First-principles data

formula, case, functional, remark, result
isolated Cr adatom on Ta(100), -, GGA-PBEsol, the same calculation in r2SCAN+rVV10 missed its lab check on barriers; functionals disagree on its spin, activation energy for adatom hopping along the easiest direction 1.009 eV
bare NiAl(110), "ordered monolayer of the alkyne C14H26 (R-C≡CH → RCC* + ½ H2, R = dodecyl), 4.33 molecules per nm², 1 per cell", r2SCAN+rVV10 on rev-vdW-DF2 geometries, not checked against measurements, monolayer formation energy per molecule from the uncoated substrate and the vapor (negative values favorable) -2.44 eV; substrate workfunction (WF) before SAM deposition 4.90 eV
cubic diamond (carbon), "B-B pair (B_C–B_C), charge -1, spin 1/2, about D3d symmetry, nucleus: C with 4 C at 1.54 Å, 4.25 Å from the atom with the most spin, mean of 6 alike", HSE, -, smallest-magnitude principal value of the ¹³C hyperfine tensor 0.42 MHz; A(¹³C) principal value (second largest in magnitude) 0.46 MHz; largest-magnitude principal value of the ¹³C hyperfine tensor 1.61 MHz; core-polarization contribution to the ¹³C isotropic hyperfine coupling constant -0.32 MHz
rock-salt magnesium oxide, "Rh dopant on a Mg site, lowest-energy structure taken separately for each charge", HSE, not checked against measurements, "relaxation volume in charge state +1 with the Fermi level at the valence band maximum 0.6 Å3; trace of the relaxation volume tensor for q = +1, E_F at the CBM 11.0 Å3; biaxial strain coefficient of the formation energy ((001) plane, tensile strain positive) in charge state +1, Fermi energy at the valence-band maximum -9 meV/%; first derivative of the defect formation energy with respect to tensile strain, [110] uniaxial stress, q = +1, Fermi level pinned at the top of the valence band -4 meV/%"